| Formula | System | Functional | Remark | Result |
|---|---|---|---|---|
| O vacancy in monoclinic HfO2(010) stack with TiN(001) electrodes and 7.5 extra O per nm² | 4-fold Hf-coordinated site in m-HfO2, 7.0 Å from the electrode's outermost plane at interface 2, 9.4×10¹³ cm⁻² | HSE06 | one site in one model; only metastable here; not checked against measurements | formation energy at the metal gate Fermi level, chemical potential from O2 molecules 6.45 eV; energy change for transferring the O from this site into the electrode in place of an inner N, which shifts towards or into the interface (negative when favourable) 5.87 eV; scavenging energy for moving this site's O into an existing N vacancy in the electrode (negative = favourable) 1.70 eV; ΔE for O transfer from this site to the nearest interface (negative = exothermic) 4.18 eV |
| Al substituting for Zr in a TiN(001)/monoclinic ZrO2(010)/TiN(001) stack carrying 5.5 extra O atoms per nm² | 7-fold O-coordinated site in m-ZrO2, 10.8 Å from the electrode's outermost plane at interface 1, 9.2×10¹³ cm⁻² | HSE06 | one site in one model; a hybrid's energy for a metal is a doubtful reference; not checked against measurements | formation energy with EF pinned to the electrode's Fermi level, against fcc Al and hcp Zr 2.79 eV |